Calculated properties

* MoW₃ in Cmmm: PBEsol+SOC density of states within about 0.2 eV of the Fermi level 0.486 states/eV per atom
* Mn₂SiV in Fm3̄m, at 7.5 gigapascals: r²SCAN+SOC density of states within about 0.2 eV of the Fermi level 0.739 states/eV per atom
* Hf₂InNb in P4/mmm: OFR2 density of states within about 0.2 eV of the Fermi level 0.924 states/eV per atom
* AlCoIrTi in F4̄3m: DFT (LDA) density of states within about 0.2 eV of the Fermi level 0.684 states/eV per atom, mean Fermi velocity 2.726 10⁵ m/s, spin polarisation near the Fermi level 1.33 %
* Cu₃Ni in P6₃/mmc, lattice fixed to that of Cu₃Al: MS-B86bl density of states within about 0.2 eV of the Fermi level 0.532 states/eV per atom
* Eu₄SSe₂Te in Cmmm: DFT (PBEsol) (remark: doubtful) density of states within about 0.2 eV of the Fermi level 1.722 states/eV per atom
* MoNi in P4/mmm, lattice fixed to that of MoIr: r²SCAN+rVV10 (remark: doubtful: the cells may be in different spin or electronic states, so their differences needn't come from the stated change) density of states within about 0.2 eV of the Fermi level 0.846 states/eV per atom, mean Fermi velocity 4.494 10⁵ m/s, Drude plasma energy (mean over directions) 6.361 eV, Drude plasma energy (in the basal plane) 6.934 eV, Drude plasma energy (along c) 5.023 eV, resistivity times mean free path, ρλ (mean over directions) 7.014 10⁻¹⁶ Ω m²
* CuGe₂PtSr in I4̄m2: DFT (PBEsol) density of states within about 0.2 eV of the Fermi level 0.484 states/eV per atom, Drude plasma energy (mean over directions) 5.339 eV, Drude plasma energy (in the basal plane) 5.164 eV, Drude plasma energy (along c) 5.674 eV, resistivity times mean free path, ρλ (mean over directions) 12.16 10⁻¹⁶ Ω m², resistivity times mean free path, ρλ (in the basal plane) 11.91 10⁻¹⁶ Ω m²
* BaCo₂GeP in I4mm: hybrid DFT (HSE06) density of states within about 0.2 eV of the Fermi level 0.297 states/eV per atom
* ThSi2-type yttrium disilicide in I4₁/amd, under uniaxial strain of +3% in the [100] direction, other dimensions fixed: DFT (PBEsol) density of states within about 0.2 eV of the Fermi level 0.427 states/eV per atom, energy relative to the unstrained cell 5.692 meV/atom, uniaxial stress, positive in tension 3.361 GPa
* Al₅Ti₂W in Pmm2: MS-B86bl density of states within about 0.2 eV of the Fermi level 0.540 states/eV per atom
* Pt₃Rh in P6̄m2: hybrid DFT (HSE06) density of states within about 0.2 eV of the Fermi level 1.385 states/eV per atom, mean Fermi velocity 3.732 10⁵ m/s
* CuRh₂Ta in P4/mmm: optB88-vdW density of states within about 0.2 eV of the Fermi level 0.180 states/eV per atom, mean Fermi velocity 5.313 10⁵ m/s
* Co₄ZnZr₃ in R3̄m: BEEF-vdW density of states within about 0.2 eV of the Fermi level 0.451 states/eV per atom, spin polarisation near the Fermi level 55.78 %, largest spin moment on one atom 0.919 μB
* AsGaLa₂Ni₂ in P6̄m2: DFT (r2SCAN) density of states within about 0.2 eV of the Fermi level 0.733 states/eV per atom, Drude plasma energy (mean over directions) 3.293 eV, Drude plasma energy (in the basal plane) 3.759 eV, Drude plasma energy (along c) 2.067 eV, resistivity times mean free path, ρλ (mean over directions) 16.95 10⁻¹⁶ Ω m², resistivity times mean free path, ρλ (in the basal plane) 14.53 10⁻¹⁶ Ω m²
* AsHf₄N₂Te in P6̄m2: BEEF-vdW density of states within about 0.2 eV of the Fermi level 0.407 states/eV per atom
* Ge₂SiSn₅ in Cmm2, -1.5% equibiaxial strain in (001): DFT (r2SCAN) density of states within about 0.2 eV of the Fermi level 0.065 states/eV per atom, energy relative to the unstrained cell 3.815 meV/atom, mean in-plane stress, positive in tension -1.348 GPa
* Se₃TeVW in P3m1: rVV10 density of states within about 0.2 eV of the Fermi level 0.179 states/eV per atom, spin polarisation near the Fermi level -46.91 %, shear modulus (Hill average) 25.69 GPa, Young's modulus (Hill average) 64.70 GPa, elastic constant C11 136.4 GPa, elastic constant C12 39.08 GPa
* Ba2PtAu in Amm2: DFT (PBEsol) density of states within about 0.2 eV of the Fermi level 0.551 states/eV per atom, mean Fermi velocity 5.143 10⁵ m/s
* MgYCu2 in P4/mmm, on the lattice of MgScCu2: SCAN density of states within about 0.2 eV of the Fermi level 0.480 states/eV per atom, mean Fermi velocity 6.373 10⁵ m/s
* GaNiRuSi in Pmmm, lattice fixed to that of RuNiGaAl: WC density of states within about 0.2 eV of the Fermi level 0.615 states/eV per atom, mean Fermi velocity 3.558 10⁵ m/s, largest spin moment on one atom 0.000 μB
* N₂NbY in R3̄m: r²SCAN+SOC density of states within about 0.2 eV of the Fermi level 0.364 states/eV per atom, mean Fermi velocity 5.340 10⁵ m/s
* Al₃Rh₂Ru in P4/mmm: DFT (r2SCAN) density of states within about 0.2 eV of the Fermi level 0.252 states/eV per atom
* TiNbAs in P4/nmm, on the lattice of ScNbAs: optB88-vdW density of states within about 0.2 eV of the Fermi level 0.785 states/eV per atom